According to PET-OMat-S+D3(BJ) (machine-learned potential), ordered AlTe₀.₅Se₀.₅ in P-6m2, No. 187 has an elastic constant C44 of 8.34 GPa and a ν (Hill average) of 0.252.

At the SevenNet-0 (machine-learned potential) level, KLi2IrH6 in P-3m1 shows an elastic constant C44 of 2.62 GPa and a ν (Hill average) of 0.308.

According to MACE-MPA-0 (machine-learned potential), N₄ScTi₃ in P6₃/mmc, No. 194 has an elastic constant C44 of 153.0 GPa, a ν (Hill average) of 0.228, a longitudinal sound speed in the polycrystalline material of 9.414 km s⁻¹, a polycrystalline transverse sound velocity of 5.585 km s⁻¹ and a θ_D^el of 856.5 K.

At the MACE-MPA-0 (machine-learned potential) level, MnGe3Te4 in R-3m shows an elastic constant C44 of 41.20 GPa, a ν (Hill average) of 0.269, a longitudinal sound speed in the polycrystalline material of 3.728 km s⁻¹, a polycrystalline transverse sound velocity of 2.097 km s⁻¹ and a θ_D^el of 232.8 K.

At the MACE-MPA-0 (machine-learned potential) level, AlAuMg₃PtY₃ in P-6, No. 174 shows an elastic constant C44 of 49.22 GPa, a ν (Hill average) of 0.324, a longitudinal sound speed in the polycrystalline material of 4.018 km s⁻¹, a polycrystalline transverse sound velocity of 2.050 km s⁻¹ and a θ_D^el of 241.0 K.

At the MACE-MPA-0 (machine-learned potential) level, Na2ZrSeO6 in R-3 (on the lattice of Na2ZrTeO6) shows an elastic constant C44 of 47.88 GPa, a ν (Hill average) of 0.258, a longitudinal sound speed in the polycrystalline material of 6.192 km s⁻¹, a polycrystalline transverse sound velocity of 3.536 km s⁻¹ and a θ_D^el of 503.7 K.

At the PET-OMat-S (machine-learned potential) level, HfNbSi2C4 in P3m1 shows an elastic constant C44 of 25.82 GPa, a ν (Hill average) of 0.348, a longitudinal sound speed in the polycrystalline material of 6.461 km s⁻¹, a polycrystalline transverse sound velocity of 3.120 km s⁻¹ and a θ_D^el of 445.8 K.

At the PET-MAD-S 1.6 (machine-learned potential) level, Al₄ScTa₂ in I4/mmm, No. 139 shows an elastic constant C44 of 77.30 GPa, a ν (Hill average) of 0.215, a longitudinal sound speed in the polycrystalline material of 5.693 km s⁻¹, a polycrystalline transverse sound velocity of 3.429 km s⁻¹ and a θ_D^el of 434.8 K.